Computed values

compound, symmetry, system, theory, remark, surface energy σ [J/m2]
RhSnCl₅, P2₁, (001)-oriented surface, r2SCAN, -, 0.02
HfZr₂Ge, P4₂/n, (100)-oriented surface, r2SCAN, -, 1.92
Ca₃In₄O₉, C2/m, (111̄)-oriented surface, r2SCAN+rVV10, -, 1.56
Li2TeCl6, P-31m, (10-12) surface, r2SCAN+rVV10, -, 0.17
NaCu₂VO₄, C2/c, (112̄)-oriented surface, r2SCAN, -, 0.39
ZrRuB, Pmma, (211)-oriented surface, PBEsol, -, 2.80
Pb₂(BF₄)F₃, R3̄m, (011̄2)-oriented surface, r2SCAN+rVV10, perhaps lowered by a distortion, 0.15
WSi2, Fddd, (001) surface, r2SCAN, -, 1.87